Formula & Functional & Remark & Result \\
\hline
single H$_{2}$ molecule on freestanding single-layer 1H-MoS$_{2}$ with a one-ring pore removing three Mo and three S columns & HSE06-D3(BJ) on r2SCAN+rVV10 geometries & r2SCAN+rVV10 missed its lab check on the few such cases measured; the empty sheet may be in a higher spin state; one such state, which may not be the lowest & E(chemisorbed) − E(free gas) -0.91 eV \\
single H$_{2}$S molecule + free-standing graphene with a 6-atom, single-hexagon pore & HSE06-D3(BJ) on r2SCAN+rVV10 geometries & r2SCAN+rVV10 missed its lab check on the few such cases measured; one such state, which may not be the lowest & energy relative to the free gas, dissociated and chemisorbed -9.72 eV \\